First-principles data

| compound | space group | method | result |
|---|---|---|---|
| C24H32I6N4Pb | P-1 | r²SCAN+rVV10 | shortest N–H bond length 1.03 angstrom; shortest H–C bond length 1.08 angstrom; first-neighbor distance r(C–C) 1.37 angstrom; shortest H–I bond length 2.50 angstrom; shortest Pb–I bond length 3.20 angstrom |
| RbNaTiBr6 | P312 | r²SCAN+rVV10 | shortest Ti–Br bond length 2.52 angstrom; shortest Na–Br bond length 2.90 angstrom; shortest Rb–Br bond length 3.36 angstrom |
| B2IrPd3 | Pm | DFT (r2SCAN) | shortest Ir–B bond length 2.03 angstrom; shortest Pd–B bond length 2.12 angstrom |
| Br6KPrSr | P-31c | r²SCAN+rVV10 | shortest Pr–Br bond length 2.92 angstrom; shortest Sr–Br bond length 3.03 angstrom; shortest K–Br bond length 3.26 angstrom |
| Ag5CaZn2 | Immm | DFT (r2SCAN) | shortest Ag–Zn bond length 2.56 angstrom; shortest Ca–Zn bond length 3.13 angstrom |
| AcMgO6Pu | P312 | r²SCAN+U | shortest Pu–O bond length 2.00 angstrom; shortest Mg–O bond length 2.09 angstrom; shortest Ac–O bond length 2.53 angstrom |
| Cl6SrTiTl | Cc | r²SCAN+U+rVV10 | shortest Ti–Cl bond length 2.41 angstrom; shortest Sr–Cl bond length 2.94 angstrom; shortest Tl–Cl bond length 3.07 angstrom |
| Rb2MnCl5 | I4mm | r²SCAN+U+rVV10 | shortest Mn–Cl bond length 2.30 angstrom; shortest Rb–Cl bond length 3.41 angstrom |
| Na2HfSe3 | C2/m | DFT (r2SCAN) | shortest Hf–Se bond length 2.68 angstrom; shortest Na–Se bond length 2.86 angstrom |
| Al2Cl8Hg | C2/c | r²SCAN+rVV10 | shortest Al–Cl bond length 2.10 angstrom; shortest Hg–Cl bond length 2.65 angstrom |
| Cu2F8GdTl | I422 | r²SCAN+U | shortest Cu–F bond length 1.89 angstrom; shortest Gd–F bond length 2.32 angstrom; shortest Tl–F bond length 2.76 angstrom |
| Co2Ta9Se6 | P-62m | DFT (r2SCAN) | shortest Co–Ta bond length 2.47 angstrom; shortest Ta–Se bond length 2.54 angstrom |
| Al8Y | Pnma | DFT (r2SCAN) | first-neighbor distance r(Al–Al) 2.58 angstrom; shortest Y–Al bond length 2.98 angstrom |
| AcAs4LaTh2 | P2/m | r²SCAN+rVV10 | shortest Th–As bond length 2.99 angstrom; shortest La–As bond length 3.11 angstrom; shortest Ac–As bond length 3.14 angstrom |
| Ti2MoAl | P4/mmm | DFT (r2SCAN) | shortest Ti–Mo bond length 2.70 angstrom; shortest Ti–Al bond length 2.81 angstrom |
| Ir2Pt5Rh5 | C2/m | DFT (r2SCAN) | shortest Rh–Pt bond length 2.70 angstrom; shortest Rh–Ir bond length 2.71 angstrom; first-neighbor distance r(Pt–Pt) 2.73 angstrom |
| Ba2Mg12Zn7 | P-6 | DFT (r2SCAN) | shortest Mg–Zn bond length 2.69 angstrom; shortest Ba–Zn bond length 3.50 angstrom |
| AsRa | P-62m | r²SCAN+rVV10 | first-neighbor distance r(As–As) 2.48 angstrom; shortest Ra–As bond length 3.38 angstrom |
| Br3MgNa | P-6c2 | r²SCAN+rVV10 | shortest Mg–Br bond length 2.68 angstrom; shortest Na–Br bond length 2.92 angstrom |
| BaCs2I6In2 | C2/m | r²SCAN+rVV10 | shortest In–I bond length 3.08 angstrom; shortest Ba–I bond length 3.39 angstrom; shortest Cs–I bond length 3.83 angstrom |
| Br6OsRb | R-3m | r²SCAN+rVV10 | shortest Os–Br bond length 2.46 angstrom; shortest Rb–Br bond length 3.56 angstrom |
| GaPd2Sc4 | R-3m | DFT (r2SCAN) | shortest Sc–Pd bond length 2.76 angstrom; shortest Sc–Ga bond length 2.89 angstrom |
| BaCeAu2Sn2 | P-3m1 | DFT (r2SCAN) | shortest Au–Sn bond length 2.79 angstrom; shortest Ce–Au bond length 3.25 angstrom; shortest Ba–Sn bond length 3.70 angstrom |
| Zr9Mo4Co | P63/mmc | DFT (r2SCAN) | shortest Zr–Co bond length 2.57 angstrom; first-neighbor distance r(Mo–Mo) 2.68 angstrom; shortest Zr–Mo bond length 2.94 angstrom |